First-principles data

According to DFT (r2SCAN), CaFeZn2H8 (space group P-3) has an energy separation ΔE to the next valence band of 0.00 eV.
At the DFT (r2SCAN) level, Sc6Rh5Ag (space group Immm) shows a Sc 3d partial density of states at the Fermi level per eV per Sc atom of 0.41, a Rh 4d partial density of states at the Fermi level per eV per Rh atom of 0.35 and an Ag 4d partial density of states at the Fermi level per eV per Ag atom of 0.11.